Computed values

Q: What does r2SCAN+rVV10 give for the reaction [C4H10N]* + Hf(NMe2)4 → NMe2* + [C4H10N]Hf(NMe2)3 (Hf(NMe2)4 = tetrakis(dimethylamido)hafnium) at a full inhibitor layer of butylamine (bound by BuNH2 → C4H10N* + ½ H2; 6.1 per nm²), less one molecule per cell, on bare Cu(111) (1.48 nm² cell) (remark: an inhibitor lifts off the surface, over an unknown barrier; includes a rearrangement of the surface)?
A: The reacting Hf-N distance at the transition state (shorter of two) is 2.07 Å, the reacting Hf-N distance at the transition state (longer of two) is 3.13 Å and the reacting N-Cu distance at the transition state is 5.34 Å.